Crystal  Symmetry  System  Theory  Remark  Result
CuNaTe3Zr  #63  -  SevenNet-0 (machine-learned potential)  -  lowest zone-centre optic mode frequency (negative when imaginary) 26.64 cm⁻¹
CTe2  #60  -  r²SCAN+rVV10  -  cell volume per atom 34.1 Å^3/atom
AlFePb  #107  -  PBEsol+DMFT  -  largest lasting magnetic moment of any d shell in the paramagnetic regime 1.567 μB; largest instantaneous d-shell magnetic moment 2.167 μB; mass enhancement m*/m 3.579
Au2InPu2  #127  -  r²SCAN-L  not the ground state  electronic DOS in a window of about ±0.2 eV centered on the Fermi energy 1.622 states/eV per atom; spin polarisation in the vicinity of the Fermi level 64.83 %; maximum site-projected spin moment 5.209 μB
C5H4N2S2  P21/m  -  r²SCANh  -  computed direct gap Eg,dir 1.435 eV
B6P3BiSb2  P3m1  -  r2SCAN  -  density 5.546 g cm⁻³; mean nearest-neighbour distance 2.070 angstrom; unit-cell parameter a 3.503 angstrom; cell parameter along the c axis 17.20 angstrom; ⟨d⟩ from the Bi site to its 4 NNs 2.264 angstrom
NaAlW2O8  P-3m1  -  r2SCAN  -  median energy of optical excitations 8.678 eV
S3Se3VW2  #8  ε_biax = -3% in the (100) plane  r²SCAN+D3(BJ)  -  cell volume per atom 18.3 Å^3/atom